Calculated properties

Within scalar-relativistic LDA, the isolated neutral Nb–Lu diatomic system (lowest-lying state found, measured from the free-atom dissociation limit) (remark: not checked against measurements) is found to have an interaction energy at a separation of 0.8 Å of 573.4 eV, an interaction energy at a separation of 0.9 Å of 342.7 eV, an interaction energy at a separation of 1 Å of 206.3 eV, an interaction energy at a separation of 1.1 Å of 125.7 eV, an interaction energy at a separation of 1.2 Å of 77.42 eV and an interaction energy at a separation of 1.3 Å of 47.66 eV. Within harmonic transition-state theory on rev-vdW-DF2, the surface reaction Mo(NH)Cl₂(ads) + H(ads) → Mo(NH)Cl(ads) + HCl(ads) on Mo/N-terminated β-Mo₂N(001) (remark: this method missed its lab check on barriers; the saddle is only one stage's, and another may be higher; DFT didn't follow the whole path) is found to have a base-10 logarithm of the per-site forward rate constant in s⁻¹ at 200 °C and unit coverages of -13.5, a base-10 logarithm of the per-site forward rate constant in s⁻¹ at 300 °C and unit coverages of -8.9, a base-10 logarithm of the per-site forward rate constant in s⁻¹ at 400 °C and unit coverages of -5.6 and a base-10 logarithm of the per-site reverse rate constant in s⁻¹ at 300 °C and unit coverages of 4.6. S on O's site in α-Al2O3 (space group R-3c) (net spin 1 μB at charge +3 and 0 μB at charge +2, in a metastable form at charge +2) was studied in r2SCAN + one-dimensional multiphonon theory with HSE06 coupling (remark: it has rearranged away from the named sites; one charge is never the lowest (negative U); one vibration describes it poorly; the repulsion is overstated; such values missed their lab check badly, and real capture can be far faster), where its direct nonradiative multiphonon hole capture cross section at T = 300 K, initial charge state +2 equals 2.4e-20 cm². Within rev-vdW-DF2, splitting of CHCHO* into co-products HCO* and CH* on the (111) face of rhodium is found to have a length of the breaking C-C bond at the TS of 1.81 Å, an absolute value of the transition-state imaginary frequency, frozen slab of 485 cm-1, a net QTAIM charge on the adsorbate in the transition state of -0.53 e and a ΔZPE‡ (forward) of -0.08 eV. An O atom (bonded to S) of intact adsorbed SO2 on RuAl(110) (clean surface) (surface coverage 1.00 nm⁻²) was studied in PBEsol ΔSCF on r2SCAN+rVV10 geometries (remark: not checked against measurements), where its O 1s binding energy plus the adsorbate-free surface's work function minus the 1s binding energy of O bonded to S in gaseous SO₂ equals -5.09 eV. Within r2SCAN on r2SCAN+rVV10 geometries, a surface Ni atom (bonded to 4 Si, and to C of the adsorbate; level with the adsorbate-free surface's top heavy atom) beside reacted EtCOOH (split into C3H5O (on Ni and Si) and OH (on Si)) on bare, unpassivated NiSi(010) (space group No. 62, Pnma setting, b shortest) (surface coverage 0.89 nm⁻²) (remark: the thin slab distorts; the surface is metastable, as it has a lower form; other products may be lower) is found to have a Bader charge on Ni in the ground state of -0.41 e and a QTAIM charge of Ni in the presence of the core hole, including the hole's charge of -0.05 e. O trapped at a vacancy of N in Ta2N (space group P-31m) (the lowest of the inequivalent N sites, O next to 6 Ta) was studied in r2SCAN meta-GGA (remark: not checked against measurements), where its interstitial O–vacancy binding energy without zero-point correction (positive = attractive) equals 1.87 eV and its interstitial O–vacancy binding energy including zero-point energy (positive = attractive) equals 1.87 eV. Within r2SCAN meta-GGA, a Ga atom (bonded to 5 O; 3.66 Å from the defect) at interstitial H (charge +1; as a hydroxyl; nearest metals Zn at 2.2 Å, In at 2.6 Å, Ga at 2.7 Å, In at 2.8 Å and Ga at 2.9 Å) in a-InGaZnO₄ (remark: not checked against measurements; a learned potential made the glass; without the cell's charged background, about 0.2 eV higher per unit of positive charge; with the core hole its sign may differ) is found to have an initial-state Ga 1s core-level binding energy shift relative to the Ga average in the defect-free film of -0.12 eV and a defect-induced initial-state shift in the Ga 1s binding energy of the same atom of -0.17 eV. Within transition-state theory on rev-vdW-DF2//r2SCAN+rVV10, the reaction Hf(NO3)4 → HfN4O12* (with its ring open) at a full inhibitor layer of acetic acid (bound by AcOH → C2H3O2* + ½ H2; 7.6 per nm²), less one molecule per cell, on bare Ru(0001) slab (1.57 nm² surface unit cell, gas-phase pressure of 10 Pa) (remark: not checked against measurements; from a constrained structure, not a true saddle; the adsorbed precursor is ionized, so this holds only at about one per cell; the top may be a constrained point on the way into the layer; with estimated vibrations) is found to have an Arrhenius Ea of the reaction from the adsorbed state at 250 °C of 0.71 eV and a decadic logarithm of the rate coefficient in s⁻¹ for reaction out of the adsorbed state at 250 °C of 5.5. The etch step (*N)2(*NCl)GaCl → the surface without it + GaCl(g) (GaCl leaving; once the site has reacted with 1 Cl2) on uncovered GaN (10-10) crystal face (lateral cell size: 0.99 nm²) was studied in HSE06-D3(BJ)//r2SCAN+rVV10 (remark: it's only for a move to another site; the saddle may be that of another motion), where its calculated Eg of the thin slab at the TS, surface states included equals 2.51 eV. Within r2SCAN meta-GGA, an O atom (bonded to 3 Ga; 3.72 Å from the defect) at an O vacancy (charge +2; the missing O was bonded to 3 Ga; nearest metals Ga at 2.4 Å, Ga at 2.4 Å, Ga at 3.0 Å, Ga at 3.2 Å and Ga at 3.5 Å) in a-Ga₂O₃ (remark: not checked against measurements; a learned potential made the glass; includes a lasting rearrangement of the glass; without the cell's charged background, about 0.2 eV higher per unit of positive charge; with the core hole its sign may differ) is found to have an initial-state O 1s core-level binding energy shift relative to the O average in the defect-free film of -0.51 eV and a defect-induced initial-state shift in the O 1s binding energy of the same atom of 0.09 eV. Within r2SCAN meta-GGA, Cu substituting for Al at the asymmetric 31° grain boundary (-5 -3 4)/(-3 2 1) in θ-CuAl2 (lowest arrangement found, 3.63 antisite atoms per nm²) (remark: not checked against measurements) is found to have a mean E_seg per antisite atom (vs. substitutional site in bulk CuAl₂, negative = bound) of -0.65 eV. Within r2SCAN+rVV10, the reaction N-H* + TaCl5 → N-TaCl4* + HCl on amorphous Si₃N₄ with 4.3 NH₂ and 4.3 NH per 100 Å² of surface (1.16 nm² periodic slab model) (remark: this method missed its lab check on barriers; its edge-sharing tetrahedra may be unusually reactive; one patch of a glass that a learned potential made; the slab has a lower form) is found to have a transition-state energy relative to the separated reactants of -1.05 eV. An In atom (bonded to 6 O; 3.84 Å from the defect) at an O vacancy (charge 0; the missing O was bonded to 4 In; nearest metals In at 2.1 Å, In at 2.2 Å, In at 2.6 Å, In at 2.7 Å and Zn at 3.3 Å) in a-In-Zn-O (cation ratio In:Zn = 5:1) was studied in LAK on r2SCAN geometries (remark: such values missed their lab check, which had only other elements; a learned potential made the glass; the structure isn't a minimum in HSE06), where its QCC C_Q for In-115 equals 188 MHz. The Cd solute atom at the (111) surface of cubic palladium (space group Fm-3m, no. 225) (stepped (557) surface, no reconstruction, close-packed A steps separated by 13.4 Å terraces, one step-edge Pd replaced by Cd every 8.2 Å along the edge) was studied in DFT (PBEsol) (remark: converged only to about 0.04 eV), where its ΔΦ relative to the clean surface equals -0.14 eV. the gas-phase dissociative ionization e⁻ + dmamp → (CH3)2NCH2C(O)CH3 + CH3⁺ + 2 e⁻ (parent molecule: 1-dimethylamino-2-methyl-2-propoxyl radical) was studied in PBE0-D3(BJ)//ωB97X-D3(BJ) (remark: not checked against measurements), where its thermodynamic energy threshold E_thr at 0 K equals 10.33 eV. 1,2,4-triazole adsorbed on bare Cu2O(111) (coverage 0.81 per nm², intact) was studied in RPBE-D3//r2SCAN+rVV10, where its Ead (negative values indicate attraction to the surface) equals -1.84 eV. Within scalar-relativistic LDA, an isolated pair of neutral Si atoms (lowest electronic state found, relative to the separate atoms) (remark: not checked against measurements) is found to have an interaction energy at a separation of 0.125 Å of 10012.7 eV, an interaction energy at a separation of 0.15 Å of 7362.3 eV, an interaction energy at a separation of 0.2 Å of 4307.7 eV, an interaction energy at a separation of 0.25 Å of 2704.7 eV, an interaction energy at a separation of 0.3 Å of 1805.4 eV and an interaction energy at a separation of 0.35 Å of 1275.4 eV. *SiCl₂CH₃ → *CH₃ + *SiCl₂ on the Si-terminated (111) facet of C54-TiSi₂ was studied in rev-vdW-DF2, where its C-Si bond length in the transition state (breaking bond) equals 2.27 Å, its absolute value of the transition-state imaginary frequency, frozen slab equals 211 cm-1, its net QTAIM charge on the adsorbate in the transition state equals -0.61 e and its ΔZPE‡ (forward) equals -0.03 eV. A C atom (in C5HF6O2; bonded to O and 2 C; one of 2 alike) of reacted hexafluoroacetylacetone (enol) (split into C5HF6O2 (on Hf) and H (on O)) on hydroxylated monoclinic HfO2(-111), with 2.3 terminal OH and 2.3 bridging OH per nm² (coverage 0.76 per nm²) was studied in r2SCAN on r2SCAN+rVV10 geometries (remark: other products may be lower; less sure, as electrons probably drifted into a level that the hole pulls down), where its QTAIM charge of C in the presence of the core hole, including the hole's charge equals -0.19 e and its ΔN_Bader of the adsorbate (core-hole state minus ground state, overestimates charge transfer) equals 0.24. The reaction HfCp(NMe2)3 → Hf(C5H5)(NMe2)2* + NMe2* (opening one of the surface's Si-O bonds; HfCp(NMe2)3 = (cyclopentadienyl)tris(dimethylamido)hafnium) on amorphous SiO2 with 4.1 F per nm² (1.45 nm² cell) was studied in HSE06-D3(BJ)//r2SCAN+rVV10 (remark: r2SCAN+rVV10 missed its lab check on barriers; one patch of a glass that a learned potential made; the slab has a lower form), where its transition-state energy relative to the adsorbed state equals 0.00 eV and its transition-state energy relative to the separated reactants equals -0.90 eV. the reaction CH3OH* → CH3* + OH* on Co(0001) was studied in optB88-vdW//rev-vdW-DF2 (remark: not checked against measurements), where its reaction energy with each species adsorbed separately equals -0.88 eV. Within RPBE//rev-vdW-DF2, the dissociation of adsorbed CH₃C(CH₃)O into adsorbed CH₃CCH₃ and O on the N/Ti-terminated TiN(100) surface is found to have an intrinsic activation energy of the surface step, from the adsorbed reactant of 0.70 eV and an ETS − E(gas-phase reactant) of 0.72 eV. gaseous ZnEt(CF3) (name: ethyl(trifluoromethyl)zinc) was studied in B2GP-PLYP-D3(BJ)//ωB97X-D3(BJ) (remark: not checked against measurements), where its adiabatic IP equals 9.20 eV, its adiabatic electron affinity (AEA) equals 0.16 eV and its vertical detachment energy (VDE) of the anion equals 1.12 eV.